DFT results

At the RPBE//r2SCAN+rVV10 level, the etch step (*O)Si(CH3)3 + H2O(g) → (*O)Si(CH3)2(OH) + CH4(g) (H2O replacing CH3) on α-cristobalite SiO2(101) with 2.4 OSiMe3 and 2.4 OH per nm² (1.63 nm² cell) (remark: r2SCAN+rVV10 missed its lab check on barriers) shows an activation barrier (from the adsorbed state) of 2.32 eV, a transition-state energy (relative to the separated reactants) of 2.15 eV and a reverse barrier (from the adsorbed products) of 3.18 eV.